According to DFT-r2SCAN, HfNb2Ga4 in I4/mmm has a Hf 5d PDOS at EF (states/eV/Hf atom) of 0.40, a Nb 4d PDOS at EF (states/eV/Nb atom) of 0.42, a Ga 4s PDOS at EF (states/eV/Ga atom) of 0.014 and a Ga 4p PDOS at EF (states/eV/Ga atom) of 0.059. At the DFT-r2SCAN level, CaPtGeSi in Cmcm, No. 63 shows a Ca 3d PDOS at EF (states/eV/Ca atom) of 0.28, a Pt 5d PDOS at EF (states/eV/Pt atom) of 0.25, a Ge 4s PDOS at EF (states/eV/Ge atom) of 0.055, a Ge 4p PDOS at EF (states/eV/Ge atom) of 0.32 and a Si 3p PDOS at EF (states/eV/Si atom) of 0.33. At the DFT-r2SCAN level, V6AuSn in Amm2 shows a V 3d PDOS at EF (states/eV/V atom) of 0.69, an Au 5d PDOS at EF (states/eV/Au atom) of 0.12, a Sn 5s PDOS at EF (states/eV/Sn atom) of 0.013 and a Sn 5p PDOS at EF (states/eV/Sn atom) of 0.093. According to DFT-r2SCAN, La2Pd2GeSb in P-6m2, No. 187 has a Sb 5p PDOS at EF (states/eV/Sb atom) of 0.32. At the DFT-r2SCAN level, ZrNbFe2 in Fm-3m, No. 225 shows a Zr 4d PDOS at EF (states/eV/Zr atom) of 0.59, a Nb 4d PDOS at EF (states/eV/Nb atom) of 0.74 and a Fe 3d PDOS at EF (states/eV/Fe atom) of 0.57. At the DFT-r2SCAN level, La2NiPdN in P4/mmm, No. 123 shows a La 5d PDOS at EF (states/eV/La atom) of 0.67, a La 4f PDOS at EF (states/eV/La atom) of 0.090, a Ni 3d PDOS at EF (states/eV/Ni atom) of 0.79, a Pd 4d PDOS at EF (states/eV/Pd atom) of 0.11 and a N 2p PDOS at EF (states/eV/N atom) of 0.24. According to DFT-r2SCAN, La7Co2Sn3 in Cmmm, No. 65 has a La 5d PDOS at EF (states/eV/La atom) of 0.42, a La 4f PDOS at EF (states/eV/La atom) of 0.072, a Co 3d PDOS at EF (states/eV/Co atom) of 0.20, a Sn 5s PDOS at EF (states/eV/Sn atom) of 0.008 and a Sn 5p PDOS at EF (states/eV/Sn atom) of 0.26. At the DFT-r2SCAN level, ScNiRuAl in F-43m, No. 216 shows a Sc 3d PDOS at EF (states/eV/Sc atom) of 0.16, a Ni 3d PDOS at EF (states/eV/Ni atom) of 0.20, a Ru 4d PDOS at EF (states/eV/Ru atom) of 0.16 and an Al 3p PDOS at EF (states/eV/Al atom) of 0.11. According to DFT-r2SCAN, Ti2WGa in P4/mmm, No. 123 has a Ti 3d PDOS at EF (states/eV/Ti atom) of 0.60, a W 5d PDOS at EF (states/eV/W atom) of 0.48, a Ga 4s PDOS at EF (states/eV/Ga atom) of 0.010 and a Ga 4p PDOS at EF (states/eV/Ga atom) of 0.25. According to DFT-r2SCAN, SrYNi2In4 in Amm2, No. 38 has a Sr 4d PDOS at EF (states/eV/Sr atom) of 0.42, an Y 4d PDOS at EF (states/eV/Y atom) of 0.79, a Ni 3d PDOS at EF (states/eV/Ni atom) of 0.38, an In 5s PDOS at EF (states/eV/In atom) of 0.051 and an In 5p PDOS at EF (states/eV/In atom) of 0.39. At the DFT-r2SCAN level, YMnRhGe2 in I-4m2 shows an Y 4d PDOS at EF (states/eV/Y atom) of 0.46, a Mn 3d PDOS at EF (states/eV/Mn atom) of 0.34, a Rh 4d PDOS at EF (states/eV/Rh atom) of 0.45, a Ge 4s PDOS at EF (states/eV/Ge atom) of 0.015 and a Ge 4p PDOS at EF (states/eV/Ge atom) of 0.19. At the DFT-r2SCAN level, NbPt9In2 in P4/mmm shows a Nb 4d PDOS at EF (states/eV/Nb atom) of 0.13, a Pt 5d PDOS at EF (states/eV/Pt atom) of 0.45, an In 5s PDOS at EF (states/eV/In atom) of 0.029 and an In 5p PDOS at EF (states/eV/In atom) of 0.074.